DFT results

crystal	case	method	remark	result
Ru(0001), with a quarter layer of O in hcp hollows (2×2)	F atom (bonded to C) of intact adsorbed CF2, coverage 0.99 per nm²	r²SCAN ΔSCF on r²SCAN+rVV10 geometries	not checked against measurements; at best metastable, as a reacted form is lower	core-level F 1s binding-energy shift (relative to F bonded to C in gaseous CF2, after adding the adsorbate-free surface's work function) -4.43 eV; initial-state part of the F 1s shift (relative to F bonded to C in gaseous CF2, after adding the adsorbate-free surface's work function) -0.96 eV; final-state (screening) part of the F 1s shift (relative to F bonded to C in gaseous CF2, after adding the adsorbate-free surface's work function) -3.47 eV
fluorinated (-111) surface of monoclinic HfO2 with 18.3 F atoms per nm²	F atom (bonded to C, and to Hf of the surface) of intact adsorbed hexafluorobutadiene, at a coverage of 0.76/nm²	HSE06 ΔSCF on r²SCAN+rVV10 geometries	not checked against measurements; the surface is metastable, as it has a lower form	core-level F 1s binding-energy shift (relative to F bonded to C in gaseous C4F6, 1.35 Å from its heavy neighbour) -0.22 eV
Si(111):H with a single H on every topmost Si atom	F atom (bonded to Si of the surface; one of 2 alike) of reacted ClF3 (split into ClF (with no bond to the surface) and 2 × F (on Si)), at a coverage of 0.87/nm²	r²SCAN ΔSCF on r²SCAN+rVV10 geometries	not checked against measurements; other products may be lower	core-level F 1s binding-energy shift (relative to F bonded to Cl in gaseous ClF3, a mean over 3 such atoms) -3.04 eV; initial-state part of the F 1s shift (relative to F bonded to Cl in gaseous ClF3, a mean over 3 such atoms) -1.57 eV; final-state (screening) part of the F 1s shift (relative to F bonded to Cl in gaseous ClF3, a mean over 3 such atoms) -1.47 eV